We ran RPBE on Nb at the Cu(111)/Ru(0001) coincidence interface (Γ = 1/0.72 atoms/nm², 13:12 interface supercell, twisted by 16.1°, Ru lattice strained -2.7% and -2.7%) (remark: the same calculation in r2SCAN missed its lab check; an idealized interface, with no sites tried inside the Ru; the conductor would break within itself first) and found that its ΔW_sep per solute atom (Rice-Wang), solute on the Ru fracture surface, negative for embrittlement is 0.43 eV.
When an antiparallel bilayer of GaSe-type AlS in AbbA AccA stacking (stacking listed bottom to top, anions in uppercase) is calculated with LDA (remark: not checked against measurements), the energy difference from the AbbA BaaB stacking is 45.48 meV per unit cell and the perpendicular distance between facing atomic planes of neighbouring layers is 3.704 Å.